DFT results

crystal	symmetry	case	theory	remark	result
orthorhombic AuGaSTe	I2₁2₁2₁, orthorhombic	-	r²SCAN	without LO-TO splitting	maximum zone-center phonon frequency (no LO-TO splitting) 310 1/cm
orthorhombic WPdPt	Cmcm, orthorhombic	(100) plane strained biaxially by +2.4%	PET-MAD-S 1.6 (machine-learned potential)	-	lowest zone-centre optic mode frequency (negative when imaginary) 68.82 1/cm
orthorhombic SnSi₃O₈	Pmmm, orthorhombic	-	TASK	-	direction-averaged hole mass m_h (harmonic mean) 1.396 m₀
orthorhombic B₄P₂AsSb	Pmm2, orthorhombic	pressure: 5 GPa	r²SCAN	-	lowest zone-centre optic mode frequency (negative when imaginary) 142.3 1/cm; average lattice thermal conductivity at 300 K 212.5 W/mK; orientation-averaged phonon thermal conductivity at 300 K for isotopically pure material 257.8 W/mK
trigonal Sn₂PbSi	P3m1, trigonal	pressure: 4.5 GPa	PET-MAD-S 1.6 (machine-learned potential)	-	average volume per atom 30.1 A^3/atom
trigonal Al₂BAs₃	P3m1, trigonal	-	PET-OMat-S (machine-learned potential)	-	average volume per atom 20.4 A^3/atom
tetragonal Co₂VSi₂	I4/mmm, tetragonal	-	PBEsol	-	enthalpy of formation -0.40 eV/atom
Al3PAs2	P63mc	-	r²SCAN	-	lowest zone-centre optic mode frequency (negative when imaginary) 48.73 1/cm; average lattice thermal conductivity at 300 K 54.51 W/mK; κ_lat ⊥ c at 300 K 63.00 W/mK; lattice contribution to the c-axis thermal conductivity at 300 K 37.53 W/mK; orientation-averaged phonon thermal conductivity at 300 K for isotopically pure material 54.51 W/mK